Simulation summary

| Compound | Symmetry | System | Theory | Remark | Result |
|---|---|---|---|---|---|
| atomic Cl adsorbed on Si-terminated tetragonal MoSi2(112) precovered with 2.4 (CH3)3CN per nm² | - | 1.65 nm² cell | r2SCAN+rVV10//rev-vdW-DF2 | the same calculation in rev-vdW-DF2 missed its lab check on clean surfaces | energy of adsorption (negative = exothermic) -3.84 eV |
| CH2 on the (111) face of iridium precovered by N,N′-dimethylacetamidinate at 2.5 per nm² | - | 1.61 nm² cell, Me-amd: N,N'-dimethylacetamidinate | r2SCAN+rVV10//rev-vdW-DF2 | the same calculation in rev-vdW-DF2 missed its lab check on clean surfaces | reaction energy of formation from gaseous CH4 and gaseous H2 0.81 eV |
| the reaction HCOOH* → HCO* + OH* on Rh(211) precovered with 1.7 (Cp) per nm² | - | 1.78 nm² cell | rev-vdW-DF2 | the search may have missed a lower arrangement of the layer | C-O bond length in the transition state (breaking bond) 1.98 Å; abs(ν_imag) at the TS, rigid slab 285 cm^-1; net adsorbate charge at the transition state from Bader analysis -0.65 e; change in forward activation energy on including zero-point energy -0.06 eV |
| gaseous VCl3(NiPr2) | - | name: trichloro(diisopropylamido)vanadium | ωB97M-V//ωB97X-D3(BJ) | - | energy of the optimised anion relative to the vertically formed anion -0.50 eV |
| exchange reaction CrO2Cl2(g) + SiH3N(CH3)2(g) → CrO2(N(CH3)2)Cl(g) + SiH3Cl(g) | - | - | transition-state theory with Eckart tunneling on PBE0-D3(BJ)//ωB97X-D3(BJ) | not checked against measurements | log10 k at 100 °C (high-pressure limit, k in cm³ molecule⁻¹ s⁻¹) -20.4; log10 k at 200 °C (high-pressure limit, k in cm³ molecule⁻¹ s⁻¹) -19.6; log10 k at 300 °C (high-pressure limit, k in cm³ molecule⁻¹ s⁻¹) -18.9; log10 k at 400 °C (high-pressure limit, k in cm³ molecule⁻¹ s⁻¹) -18.5 |
| sapphire (aluminium oxide) | - | Al_i center, total magnetic moment 0 μB for q = +3 and 1 μB for q = +2 | r²SCAN | one charge is never the lowest (negative U); this method missed its lab check | (2+/3+) defect level above the top of the valence band 6.07 eV; (2+/3+) defect level below the bottom of the conduction band 1.08 eV |
| layered hexagonal phase of GaN containing strontium at 12.5% and zirconium at 12.5% of the cation sites, constrained to stay flat | - | unstressed, disorder represented by a single Ga36Sr6Zr6N48 quasirandom cell | HSE06 on r2SCAN+rVV10 geometries | not checked against measurements | valence-band maximum relative to that of the wurtzite phase, aligned at the anions -0.20 eV; ΔCBM vs. wurtzite, anion alignment -0.07 eV |
| ZB gallium(III) arsenide | - | (Sn_Ga + V_As) complex, charge +1, spin 1/2, about Cs symmetry, nucleus: Ga with 4 As at 2.45 to 2.47 Å, 4.15 Å from the atom with the most spin | HSE06 | this charge is never the stable one; the isotropic part lacks core polarization | gallium-69 contact hyperfine constant 136 MHz; dipolar hyperfine coupling T(⁶⁹Ga) (A∥ = A_iso + 2T) 5.72 MHz |
| SiO2/strained-Si0.75Ge0.25(001) (in-plane lattice constant of Si) | - | Si atom (bonded to 4 Si at 2.34 to 2.62 Å; 2.1 Å from the defect's centre; 3.4 Å into the Si0.75Ge0.25 from the interface) at a Ge vacancy (charge -1; spin moment 1 μB; 2.1 Å into the Si0.75Ge0.25 from the interface) in a stack | HSE06 ΔSCF | atoms' shifts narrowly missed their lab check; one small model of the interface; the alloy is an ordered stand-in; the mean of any spin-split line; the frozen core made Si's shifts 12% too large in test molecules | Si 2p binding energy shift referenced to the average in the interior of defect-free Si0.75Ge0.25 -0.89 eV |
| amorphous In-Ga-Zn oxide (In:Ga:Zn = 3:2:1) | - | Ga atom (bonded to 4 O; 3.93 Å from the defect) at interstitial H (charge +1; as a hydroxyl; nearest metals Ga at 2.3 Å, Zn at 2.5 Å, Ga at 2.7 Å, In at 2.7 Å and Ga at 3.0 Å) | r²SCAN | not checked against measurements; a learned potential made the glass; without the cell's charged background, about 0.2 eV higher per unit of positive charge; with the core hole its sign may differ | initial-state Ga 1s core-level binding energy shift relative to the Ga average in the defect-free film 0.20 eV; initial-state Ga 1s core-level shift (CLS) from the same atom's binding energy in the pristine structure 0.04 eV |
| gaseous Cu(OtBu) | - | name: (tert-butoxo)copper | binary-encounter-Bethe (BEB) theory on G0W0 levels//ωB97X-D3(BJ) | not checked against measurements | total electron ionization (EI) cross-section maximum 17.7 Å²; electron kinetic energy at the ionisation cross-section peak (E_peak) 86 eV |
| gas-phase dissociative ionization e⁻ + YCp2(SH) → YCp(SH) + Cp⁺ + 2 e⁻ | - | - | PBE0-D3(BJ)//ωB97X-D3(BJ) | not checked against measurements | thermochemical threshold at 0 K 12.79 eV |
| Fe(110) with one atom added on the surface | - | reaction Fe(hfac)2* → Fe(hfac)2(g) at the added Fe atom (originally bonded to 4 Fe), lateral cell area of 1.44 nm² | RPBE//r2SCAN+rVV10 | not checked against measurements; crowded by its periodic images | desorption energy (E_des) of the etch product 0.58 eV |
| a-InGaZnO4 (low density, 5.24 g/cc) | - | O atom (bonded to 1 In, 1 Ga and 1 Zn; 2.77 Å from the defect) at interstitial H (charge +1; as a hydroxyl; nearest metals Zn at 2.5 Å, Zn at 2.6 Å, Ga at 3.3 Å, Zn at 3.4 Å and In at 3.4 Å) | r²SCAN | not checked against measurements; a learned potential made the glass; includes a lasting rearrangement of the glass; without the cell's charged background, about 0.2 eV higher per unit of positive charge; with the core hole its sign may differ | initial-state O 1s core-level binding energy shift relative to the O average in the defect-free film -0.03 eV; initial-state O 1s core-level shift (CLS) from the same atom's binding energy in the pristine structure 0.05 eV |
| a-ZrO2 | - | reaction Zr-O + HBr → Zr-Br + H-O of one molecule with one Zr-O bond, one bond chosen as representative, 2.18 Å long, coordination 7 O at the attacked Zr and 3 Zr at the leaving O, angles to the bond at that O 102° and 103° | PBE0-D3(BJ) on r2SCAN+rVV10 geometries | not checked against measurements; a learned potential made the glass; other bonds change too; the search is unsure in glasses with a metal | reactant complex energy with respect to the isolated molecule and the empty glass 3.82 eV |
| amorphous indium gallium oxide with an atomic In:Ga ratio of 1:2 | - | O atom (bonded to 1 In and 2 Ga at 1.83 to 2.05 Å), quenched, defect-free, sample ID 6 | r2SCAN with semicore states | such values missed their lab check; a learned potential made the glass | ¹⁷O QCC (C_Q) 5.70 MHz |
| Zn2SnO4 (P4122) with Ce at 1.5×10²¹ cm⁻³ on 12.5% of Sn sites | - | neutral dopants on a regular lattice, r2SCAN cell of the dopant-free crystal, SOC off | TASK on r2SCAN geometries | not checked against measurements | doped-to-undoped conduction band velocity ratio at the filling level for one electron per dopant, corrected for supercell band folding 1.02; fraction of spectral weight remaining in the unfolded conduction band at the one-electron-per-dopant filling level 89 %; cerium admixture in the conduction band at the level reached if each dopant gave one electron 1.6 %; wavefunction weight of the undoped conduction band on the replaced atom, at the nominal Fermi level for one electron per impurity atom 3.1 % |
| aqueous oxidation of the Ge-Ge bond of GeH-Ge at a corner of a ten-atom cage cut from germanium and capped with H, as on a (111) face (a cluster model of germanium) by H2O2 | - | 3 additional explicit water molecules, 1 M etchant, single-step oxidation | ωB97M-V/SMD//B3LYP-D4 | this method missed its lab check; B3LYP-D4 and ωB97M-V disagree, so the saddle may be misplaced; probably too high, as this functional overestimates saddles with a long O-O bond; ωB97M-V's barriers for Ge and SiGe are far above those from measured etch rates | Gibbs free energy barrier at 25 °C (largest rise from the reactants or any preceding minimum) 175.7 kJ mol⁻¹; decadic logarithm of the Eyring–Polanyi rate per bond in s⁻¹ at 25 °C with etchant at 1 mol dm⁻³ -18.0; dilute-limit log k at 25 °C (k = second-order Eyring rate constant per bond in M⁻¹ s⁻¹) -18.0 |
| o-hafnium dioxide | Pca21, no. 29 | (Ta_Hf + H_i) complex, charge -3, spin 1/2, about C1 symmetry, nucleus: Hf with 7 O at 2.04 to 2.27 Å, 3.47 Å from the atom with the most spin | HSE06 | hardly checked against measurements for such a metal; the electron may be partly the host's own; the isotropic part lacks core polarization | isotropic component of the ¹⁷⁷Hf hyperfine tensor 15.5 MHz; dipolar ¹⁷⁷Hf hyperfine coupling constant T (A∥ = a_iso + 2T) 0.24 MHz |
| gaseous Sn(CH2Ph)Cl3 | - | name: (benzyl)trichlorotin | G0W0@ωB97X-D3(BJ)//ωB97X-D3(BJ) | not checked against measurements | binding energy of occupied level 20, counted from the highest, with levels of like energy grouped 24.7 eV; binding energy of occupied level 21, counted from the highest, with levels of like energy grouped 25.5 eV; binding energy of occupied level 22, counted from the highest, with levels of like energy grouped 26.9 eV |
| RuTi | Pm-3m | Ga migration by the vacancy mechanism, on Ti's site, paired with a vacancy of Ti, rich limits set by the pure elements or spontaneous vacancies, ignoring other compounds | optB86b-vdW on r2SCAN geometries | the same calculation in r2SCAN missed its lab check; an upper bound; diffusion in real samples may be far faster | activation energy for diffusion including vacancy formation in the ruthenium-rich limit 4.72 eV; activation energy for diffusion including vacancy formation in the titanium-rich limit 6.25 eV |
| gaseous AlMe2(NC4H8) | - | name: dimethyl(pyrrolidino)aluminium | binary-encounter-Bethe (BEB) theory on Hartree-Fock orbitals with an ωB97M-V threshold | not checked against measurements | electron kinetic energy at the ionisation cross-section peak (E_peak) 72 eV |
| H at an interstitial site in amorphous In-Si-Zn oxide (In:Si:Zn = 3:1:2 at. ratio) | - | sample mean | HSE06 + transition-state theory with r2SCAN prefactors | a learned potential made the glass; the activation energy is too high, to judge by measurements on In-Ga-Zn oxides | activation energy for defect diffusion (charge +1, 100–400 °C) 1.17 eV |
| molybdenum monophosphide | P-6m2, no. 187 | WC-type crystal, [1-100] shear loading on (0001), cell otherwise free to relax | r²SCAN | not checked against measurements | engineering shear strain at peak shear stress 17.5 % |